Calculated properties

## amorphous InGaZnO4 (cooled at 270 K/ps), Zn atom (neighbours O at 1.97, 2.01 and 2.01 Å; H at 1.80 Å; nearest metal Ga at 2.78 Å; 1.8 Å from the defect) at an O vacancy holding one H (charge +1; as H on metal; the missing O was bonded to 1 In, 1 Ga and 1 Zn; nearest metals Ga at 1.8 Å, Zn at 1.9 Å, In at 2.2 Å, Zn at 3.2 Å and Ga at 3.2 Å)
HSE06 ΔSCF on r2SCAN geometries results
remark: not checked against measurements; a learned potential made the glass; without the cell's charged background, about 0.2 eV higher per unit of positive charge
Zn 2p chemical shift in binding energy, referenced to the average of all Zn sites in the defect-free film: 0.43 eV